Simulation summary

With r2SCAN on HSE06 geometries, we obtain for the C$_\text{N}$–H$_\text{i}$ center in β-Si$_3$N$_4$ (charge -1, spin 1/2, on the N site with 3 Si at a mean 1.74 Å, about Cs symmetry, nucleus: C with 1 H at 1.11 Å and 3 Si at 1.82 Å, part of the defect, 3.66 Å from the atom with the most spin) (remark: this charge is never the stable one; in a test radical the isotropic part was over 25% off the all-electron value) an isotropic HFCC for ¹³C of 0.82 MHz and a b(¹³C) (where A∥ = a + 2b) of 0.45 MHz.